Calculated properties

Formula & Symmetry & Method & Remark & Result \\
\hline
PtGeS2Se & C2/m & HSE & doubtful: it includes the strain energy of another functional's geometry & formation enthalpy -0.44 eV/atom \\
Sr3Mg3As4P2 & P-62m & GGA-PBEsol & without LO-TO splitting & highest phonon wavenumber at q = 0 (without LO–TO splitting) 395 cm^-1 \\
HfSnO3 & R3m & DFT-LDA & - & θD^el 372.6 K \\
Ga3AlTeSe2S & Pm & rev-vdW-DF2 & doubtful: it includes the strain energy of another functional's geometry & Ga4TeSe2S–Al4TeSe2S mixing energy (Pm endmembers as reference) 2.863 meV/atom \\